gaseous V(NtBu)I3, name: (tert-butylimido)triiodovanadium by ωB97X-D3(BJ) => V-N internuclear distance 1.567 Å, center-to-ligand V-I separation 2.484 Å, I–V–I angle 114 °, I–V–N valence angle 105 °